Simulation summary

transition-state theory on HSE06-D3(BJ)//r²SCAN+rVV10 gives the reaction O-[C4H12NSi]* + Hf(NMe2)4 → O-Hf(NMe2)3* + [C4H12NSi]NMe2 (Hf(NMe2)4 = tetrakis(dimethylamido)hafnium) at a full inhibitor layer of bis(dimethylamino)dimethylsilane (bound by SiMe2(NMe2)2 + H* → SiC4H12N* + C2H7N; 1.8 per nm²), less one molecule per cell, on a-Al2O3 (7.2 OH/nm²) (10 Pa gas pressure, 1.11 nm² cell) (remark: not checked against measurements; crowded by its periodic images; from a constrained structure, not a true saddle; one patch of a glass that a learned potential made; the slab has a lower form; with estimated vibrations) a log10[k(250 °C)/s⁻¹] for the adsorbed precursor state reacting of -3.8.
transition-state theory on HSE06-D3(BJ)//r²SCAN+rVV10 predicts that the reaction Si-H* + SiH3Cl → Si-SiH3* + HCl on H-passivated Si(110) with a single H bonded to every outermost Si atom (10 Pa gas pressure, 1.25 nm² cell) (remark: r2SCAN+rVV10 missed its lab check on sticking probabilities; with estimated vibrations) has a log10[k(250 °C)/s⁻¹] for the adsorbed precursor state reacting of -9.4.
transition-state theory on rev-vdW-DF2//r²SCAN+rVV10 gives the reaction WCl5 → WCl5* (between the inhibitors) at a full inhibitor layer of butanethiol (bound by BuSH → C4H9* + S* + ½ H2; 2.7 per nm²) on clean W(110) (10 Pa gas pressure, 1.48 nm² cell) (remark: not checked against measurements; from a constrained structure, not a true saddle; the adsorbed precursor is ionized, so this holds only at about one per cell; the inhibitors move aside, over an unknown barrier; the top may be a constrained point on the way into the layer; with estimated vibrations) a log10[k(400 °C)/s⁻¹] for the adsorbed precursor state reacting of 9.4.
transition-state theory on optB88-vdW//r²SCAN+rVV10 predicts that the reaction MoO2Cl2 → MoOCl2* + O* at a full inhibitor layer of methanethiol (bound by MeSH → CH3S* + ½ H2; 7.8 per nm²), less one molecule per cell, on clean Mo(110) (10 Pa gas pressure, 1.54 nm² cell) (remark: not checked against measurements; a higher saddle may lie on the way; the inhibitors move aside, over an unknown barrier; with estimated vibrations) has a log10[k(400 °C)/s⁻¹] for the adsorbed precursor state reacting of 12.7, a log10 of the backward rate constant (s⁻¹) at 400 °C of 11.4 and a log10 of forward reaction events per site per second at 400 °C, disregarding the reverse reaction of 4.2.
transition-state theory on optB88-vdW//r²SCAN+rVV10 gives the reaction O-H* + Ru(dmbd)(CO)3 → O-Ru(CO)3(dmbd·H)* (Ru(dmbd)(CO)3 = tricarbonyl(2,3-dimethylbutadiene)ruthenium) at a full inhibitor layer of trimethoxy(propyl)silane (bound by Si(nPr)(OMe)3 + H* → SiC5H13O2* + CH4O; 2.8 per nm²) on a-SiO2 (4.1 OH/nm²) (10 Pa gas pressure, 1.45 nm² cell) (remark: not checked against measurements; from a constrained structure, not a true saddle; one patch of a glass that a learned potential made; the slab has a lower form; with estimated vibrations) a log10[k(250 °C)/s⁻¹] for the adsorbed precursor state reacting of -41.8.
transition-state theory on optB88-vdW//r²SCAN+rVV10 predicts that the reaction MoCl5 → MoCl4* + Cl* at a full inhibitor layer of aniline (bound by aniline + OH* → C6H6N* + H2O; 3.9 per nm²) on a-Ta2O5 (4.7 OH/nm²) (10 Pa gas pressure, 1.27 nm² cell) (remark: not checked against measurements; from a constrained structure, not a true saddle; its electronic state is in doubt; one patch of a glass that a learned potential made; the adsorbed precursor is ionized, so this holds only at about one per cell; the constraint may raise the top; the slab has a lower form; with estimated vibrations) has a log10[k(400 °C)/s⁻¹] for the adsorbed precursor state reacting of -4.7.
transition-state theory on rev-vdW-DF2//r²SCAN+rVV10 predicts that the reaction EtOH → OEt* + H* (by O-H scission; EtOH = ethanol) on a-HfO2 (6.7 OH/nm²) (10 Pa gas pressure, 1.19 nm² cell) (remark: this method missed its lab check on sticking probabilities; one patch of a glass that a learned potential made; with estimated vibrations) has a log10[k(250 °C)/s⁻¹] for the adsorbed precursor state reacting of 8.8.
transition-state theory on ωB97M-V//r²SCAN+rVV10 predicts that the reaction [C5H7O2]* + Hf(NMe2)4 → NMe2* + [C5H7O2]Hf(NMe2)3 (Hf(NMe2)4 = tetrakis(dimethylamido)hafnium) at a full inhibitor layer of acetylacetone (enol) (bound by Hacac + NH2* → C5H7O2* + NH3; 3.4 per nm²), less one molecule per cell, on amorphous Si3N4 film surface with NH2 and NH site densities of 4.3 and 4.3 nm⁻², respectively (10 Pa gas pressure, 1.16 nm² cell) (remark: not checked against measurements; from a constrained structure, not a true saddle; its edge-sharing tetrahedra may be unusually reactive; one patch of a glass that a learned potential made; the slab has a lower form; with estimated vibrations) has a log10[k(250 °C)/s⁻¹] for the adsorbed precursor state reacting of -25.0.
transition-state theory on rev-vdW-DF2//r²SCAN+rVV10 predicts that the reaction Hf(NMe2)4 → Hf(NMe2)3* + NMe2* (Hf(NMe2)4 = tetrakis(dimethylamido)hafnium) at a full inhibitor layer of acetic acid (bound by AcOH → C2H3O2* + ½ H2; 7.6 per nm²), less one molecule per cell, on clean Ru(0001) (10 Pa gas pressure, 1.57 nm² cell) (remark: not checked against measurements; a surface atom is drawn up, over an unknown barrier; from a constrained structure, not a true saddle; with estimated vibrations) has a log10[k(250 °C)/s⁻¹] for the adsorbed precursor state reacting of -41.0.
transition-state theory on HSE06-D3(BJ)//r²SCAN+rVV10 predicts that the reaction O-H* + Mo(NtBu)2(NMe2)2 → O-Mo(NtBu)(NHtBu)(NMe2)2* (Mo(NtBu)2(NMe2)2 = bis(tert-butylimido)bis(dimethylamido)molybdenum) on Cu2O(100) with bridging OH at an areal density of 5.6/nm², standing in for copper's native oxide (10 Pa gas pressure, 1.43 nm² cell) (remark: r2SCAN+rVV10 missed its lab check on sticking probabilities; a higher saddle may lie on the way; an unconfirmed saddle; from a constrained structure, not a true saddle; with estimated vibrations) has a log10[k(250 °C)/s⁻¹] for the adsorbed precursor state reacting of 3.1.
transition-state theory on optB88-vdW//r²SCAN+rVV10 predicts that the reaction O-H* + HfCl4 → O-HfCl3* + HCl at a full inhibitor layer of 3-hexyne (bound by hexyne + H* → C6H11*; 2.7 per nm²) on amorphous MoO3 slab with a surface OH density of 4.1 per nm², modeling the native oxide on molybdenum (10 Pa gas pressure, 1.46 nm² cell) (remark: not checked against measurements; from a constrained structure, not a true saddle; one patch of a glass that a learned potential made; the products lie above the transition state; with estimated vibrations) has a log10[k(250 °C)/s⁻¹] for the adsorbed precursor state reacting of 5.6.
transition-state theory on rev-vdW-DF2//r²SCAN+rVV10 gives the reaction [C2H6N]* + Ru(EtCp)2 → EtCp* + [C2H6N]Ru(EtCp) (Ru(EtCp)2 = bis(ethylcyclopentadienyl)ruthenium) at a full inhibitor layer of bis(dimethylamino)dimethylsilane (bound by SiMe2(NMe2)2 → SiC4H12N* + C2H6N*; 1.1 per nm²) on bare TiN(100) (1.78 nm² cell, gas at 10 Pa) (remark: not checked against measurements; from a constrained structure, not a true saddle; with estimated vibrations) a log10[k(250 °C)/s⁻¹] for the adsorbed precursor state reacting of -25.7.
transition-state theory on optB88-vdW//r²SCAN+rVV10 gives the reaction Zr(NMe2)4 → Zr(NMe2)3* + NMe2* (with further changes of bonds; Zr(NMe2)4 = tetrakis(dimethylamido)zirconium) on hydroxylated m-ZrO2(-111) with 4.5 × 10¹⁴ bridging OH/cm² (10 Pa gas pressure, 1.33 nm² cell) (remark: r2SCAN+rVV10 missed its lab check on sticking probabilities; a lower path may exist; includes a rearrangement of the surface; with estimated vibrations) a log10[k(250 °C)/s⁻¹] for the adsorbed precursor state reacting of 0.1.
transition-state theory on HSE06-D3(BJ)//r²SCAN+rVV10 gives the reaction O-[C4H12NSi]* + HfCl4 → O-HfCl3* + [C4H12NSi]Cl* at a full inhibitor layer of bis(dimethylamino)dimethylsilane (bound by SiMe2(NMe2)2 + H* → SiC4H12N* + C2H7N; 2.0 per nm²) on amorphous TiO2 with 4.1 OH per nm² (1.46 nm² cell, gas at 10 Pa) (remark: not checked against measurements; one patch of a glass that a learned potential made; with estimated vibrations) a log10[k(250 °C)/s⁻¹] for the adsorbed precursor state reacting of 2.5.